As dangling bond (back-bonded to two Ga) near the Al2O3/As-terminated GaAs(001) interface, d = 0.7 Å into GaAs, interface 1: upper As-term. GaAs(001)/Al2O3
functional: HSE
remark: one site in one model; shallow levels aren't counted
stable charge with the Fermi level at the VBM of GaAs: 1 e
stable charge with the Fermi level at the CBM of GaAs: -1 e